Computed values

crystal, symmetry, case, functional, remark, result, measured
SnSiO₄, "Pmmm, orthorhombic", at 10 GPa, HSE06@PBE, -, calculated minimum direct band gap 3.826 eV, -
Ni2AgCuSn4, P2/m, -, DFT-PBEsol, -, density 8.610 g cm⁻³; ⟨d_NN⟩ 2.575 Å; a 5.206 Å; unit cell dimension b 4.020 Å; lattice parameter c 7.037 Å; angle between the a and c axes of the conventional cell 90.20 deg, -
Al₂NP, "R3̄m, rhombohedral", -, MACE-MPA-0 (machine-learned potential), -, formation energy per atom -0.51 eV per atom, -
CsRbPb2Br6, P4/mmm, -, MACE-MPA-0+D3(BJ) (machine-learned potential), -, elastic stiffness constant C44 3.72 GPa, -
rhombohedral Ba₂BiTaO₆, -, +1% uniaxial strain along [0001], DFT-PBEsol, -, average transverse strain -0.290 %, -
Mg₄ZnO₅, "I4/m, tetragonal", -, rigid-ion Morse (force field), -, Hill shear modulus 103.2 GPa; polycrystalline Young's modulus (Hill) 258.1 GPa; elastic stiffness constant C11 305.0 GPa; elastic stiffness constant C12 104.2 GPa; elastic stiffness constant C13 108.6 GPa; elastic stiffness constant C33 298.6 GPa, -
HfWC₂, "R3̄m, rhombohedral", +2.4% biaxial strain in the (11-20) plane, DFT-r2SCAN, -, a 3.212 Å; lattice parameter c 15.93 Å; density 13.78 g cm⁻³; ⟨d_NN⟩ 2.234 Å; shortest W–neighbor distance in the first coordination shell 2.215 Å; longest W bond length in the first coordination shell 2.260 Å, -
Ru₂B₃, "P6₃/mmc, hexagonal", -, DFT-PBEsol, -, D(E) averaged from about 0.2 eV below to about 0.2 eV above E_F 0.204 states/eV per atom, -
Hg4SeTe3, R3m, -3% biaxial strain in the (0001) plane, DFT-PBEsol, -, volume per atom 32.0 Å³ per atom, -
SnReS₂Se₂, "P3m1, trigonal", -, PBE+D3(BJ), -, D(E) averaged from about 0.4 eV below to about 0.4 eV above E_F 0.474 states/eV per atom, -
trigonal Te, P3121, +2% uniaxial strain along [11-20], MACE-MPA-0+D3(BJ) (machine-learned potential), doubtful: it relaxed to a cell whose proportions differ from the given one's by over 8%, elastic strain energy 0.732 meV/atom; uniaxial stress σ (positive in tension) 0.384 GPa, -
Al₂CO, "P6̄m2, hexagonal", -, DFT-r2SCAN, -, volume per atom 10.4 Å³ per atom, -
Ga5AlN6, Cm, -3.6% biaxial strain in the (001) plane, DFT-PBEsol, -, a 11.26 Å; unit cell dimension b 3.056 Å; lattice parameter c 7.713 Å; density 5.945 g cm⁻³; ⟨d_NN⟩ 1.898 Å; shortest Al–neighbor distance in the first coordination shell 1.871 Å, -
PbSiP₂, "R3m, rhombohedral", at 1 GPa, PBE+D3(BJ), -, volume per atom 24.7 Å³ per atom, -
NbSbO₅, "Cc, monoclinic", -, DFT-PBE, -, calculated minimum direct band gap 2.103 eV, -
TaWSe₄, "Cmmm, orthorhombic", -, DFT (LDA), -, D(E) averaged from about 0.2 eV below to about 0.2 eV above E_F 0.665 states/eV per atom, -
GaAl₅As₆, "P3m1, trigonal", -, DFT (LDA), -, hole effective mass (harmonic mean over directions) 0.222 mₑ, -
CuI, "P3m1, trigonal", -, PBE+D3(BJ), -, formation energy per atom -0.30 eV per atom, "CuI (marshite, F-43m): formation enthalpy -67.8 kJ/mol (298 K)"
SnSi₅Ge₅C, "Pm, monoclinic", -2% uniaxial strain along [100], DFT-PBEsol, -, calculated energy gap 0.00 eV, -
In₃AlN₄, "P3m1, trigonal", -, DFT-PBEsol, doubtful: the gap is so narrow that the bands may be inverted, hole effective mass (harmonic mean over directions) 0.118 mₑ, -
GeSi₅N₈, "R3̄m, rhombohedral", -1.5% biaxial strain in the (0001) plane, DFT-PBEsol, -, lattice strain perpendicular to the (0001) planes 0.399 %, -
Cd₂Mn₂Ta₂O₉, "P3̄c1, trigonal", -, PBE+U, -, volume per atom 12.8 Å³ per atom, -
CdZnS₂, "P3m1, trigonal", +1% biaxial strain in the (0001) plane, DFT-PBEsol, -, lowest optical phonon frequency at Γ (imaginary shown as negative) 54.12 cm^-1; average high-frequency dielectric constant 6.173; long-wavelength refractive index n_∞ averaged over polarisation directions 2.485, -
Cd₃B₂Ge₃C₂, "P6̄m2, hexagonal", -, DFT-PBE, -, D(E) averaged from about 0.2 eV below to about 0.2 eV above E_F 0.330 states/eV per atom, -